DFT-HSE06 gives a nearest-neighbor F_i–Al_Si pair in low quartz (SiO2) (charge -1, spin 1/2, about C1 symmetry, nucleus: O with 1 Si at 1.70 Å and 1 Al at 1.83 Å, with the most spin) a principal ¹⁷O hyperfine value (smallest in size) of 75.6 MHz, a principal ¹⁷O hyperfine value (middle in size) of 76.4 MHz, a principal ¹⁷O hyperfine value (largest in size) of -278 MHz and a core-polarization part of the isotropic ¹⁷O hyperfine coupling of 99.6 MHz.

transition-state theory on rev-vdW-DF2//r2SCAN+rVV10 predicts that the reaction nPrCOOH → C4H7O* + O* + H* (in which further bonds part too; nPrCOOH = butanoic acid) on bare W(110) (1.13 nm² cell, gas at 10 Pa) (remark: this method missed its lab check on sticking probabilities; other bonds change too; with estimated vibrations) has a log10 of the reverse rate constant in s⁻¹ (250 °C) of -18.0.

ωB97M-V//r2SCAN+rVV10 predicts that (benzene)(1,3-cyclohexadiene)ruthenium adsorbed on amorphous HfO2 with 6.7 OH per nm² (coverage 0.84 per nm², intact) (remark: not checked against measurements; one small patch, and a learned potential made the glass) has an adsorption energy (negative if bound) of -1.39 eV.

r2SCAN+rVV10 gives the etch step *RuF3 + *F → RuF4(g) (the Ru is an adatom, and takes F from the terrace) on Ru(0001) with 8.9 F/nm² on the terrace (1.01 nm² cell) (remark: not checked against measurements; the path was followed in a higher electronic state) an activation barrier (from the start of the path) of 0.07 eV and a reverse barrier (from the adsorbed products) of 0.68 eV.

HSE06 on r2SCAN geometries predicts that an O atom (bonded to 1 In, 2 Ga and 1 Zn; 3.48 Å from the defect) at interstitial H (charge +1; as a hydroxyl; nearest metals Zn at 2.4 Å, Zn at 2.4 Å, In at 2.5 Å, Ga at 2.6 Å and Ga at 2.9 Å) in non-crystalline InGaZnO4 formed by cooling at 3 kelvin per picosecond (remark: such values missed their lab check; a learned potential made the glass; includes a lasting rearrangement of the glass) has a quadrupole coupling C_Q of ¹⁷O of 2.12 MHz.

PBEsol ΔSCF on r2SCAN+rVV10 geometries gives an F atom (bonded to Ti; accepting 2 H bonds from O; one of 2 alike) of intact adsorbed TiF4 on hydroxylated α-Al2O3(0001) termination with 15.3 μ-OH/nm² (coverage 0.73 per nm²) (remark: its lab check passed, but had no case like this) a core-level F 1s binding energy (from the vacuum level of the adsorbate-free surface, calibrated to one measured line) of 689.09 eV.

r2SCAN + Boltzmann transport with electron-phonon scattering gives ε-HfH2 (remark: this method missed its lab check on Hall coefficients for a constant mean free path) an ordinary weak-field Hall coefficient at 295 K (negative if electron-like) (field along a) of -5.75 ×10⁻¹⁰ m³/C, an ordinary weak-field Hall coefficient at 295 K (negative if electron-like) (field along c) of -11.7 ×10⁻¹⁰ m³/C, an ordinary weak-field Hall coefficient at 295 K (negative if electron-like) (averaged over directions) of -7.74 ×10⁻¹⁰ m³/C and a phonon-limited Hall mobility at 295 K (from the means over directions) of 59 cm²/(V s).

ωB97M-V/SMD//B3LYP-D4 predicts that the fourth transition state in the aqueous cleavage of the Si-O bond of Si(OSiH3)3-OH (a cluster model of SiO2) by HF with HCl (3 further explicit waters, etchant at 1 mol/L, its parts already together, associative path; at this point: H transfer) has a Si-O Wiberg bond order (bond to the leaving group) of 0.58, an intrinsic atomic orbital charge on the central Si of 1.93 e and an intrinsic atomic orbital charge on the leaving O of -0.73 e.

transition-state theory on r2SCAN+rVV10 gives the reaction Si-O + H2O → Si-OH + H-O of one molecule with one Si-O bond in BPSG oxide with atomic ratios B/Si = 3/14 and P/Si = 2/14 (simulation cell Si28B6P4O75) (at one 1.65 Å bond picked for a low product, with the attacked Si bonded to 4 O, and the leaving O to 1 P and 1 Si at an angle of 137° to the bond) (remark: not checked against measurements; the glass is a bond-switching model; rough, as the saddle's unstable mode wasn't resolved; no tunnelling or back reaction) a log10 of the prefactor in s⁻¹ (including the zero-point term, 900 °C) of 12.1.

ωB97M-V//r2SCAN+rVV10 gives the reaction O-H* + MoOF4 → O-MoOF3* + HF on hydroxylated monoclinic ZrO2(-111), with 4.5 bridging OH per nm² (1.33 nm² cell) (remark: r2SCAN+rVV10 missed its lab check on barriers; a lower path may exist; includes a rearrangement of the surface) an activation barrier (from the adsorbed state) of 0.93 eV.

PBE0-D3(BJ)//ωB97X-D3(BJ) predicts that the electron-induced dipolar dissociation of gaseous ZrF3(OH) into ZrF3⁺ and OH⁻ (remark: not checked against measurements) has a thermochemical threshold energy at 0 K of 11.73 eV.

optB88-vdW//rev-vdW-DF2 predicts that the reaction AlFI* → AlI* + F* on Al/Ni-terminated NiAl(110) (remark: this method puts whole depositions too far uphill) has a reaction energy (each species adsorbed separately) of 0.73 eV.